Computed values

HfZrO4 (space group Pc), Y on Zr's site next to a vacancy of O, on the O site with 1 Hf + 2 Zr neighbours at a mean 2.11 Å, net spin 0 μB at charge +1 and 1 μB at charge 0 by DD-r2SCAN (remark: the host also self-traps holes; such values missed their lab check) → FWHM at 0 K of the luminescence from hole capture by a centre of charge 0 0.52 eV